First-principles data

Q: What does MACE-MPA-0 (machine-learned potential) give for copper replacing zinc (site 3 of 3) in ordered Cd0.5Zn0.5S0.5Se0.5 [P3m1] (substituted fraction x = 1/9)?
A: The energy of substitution is 1.36 eV.

Task: estimate the r2SCAN meta-GGA result for copper replacing manganese in MgMn [Pm-3m] (substituted fraction x = 1/16).
Answer: energy of substitution -0.02 eV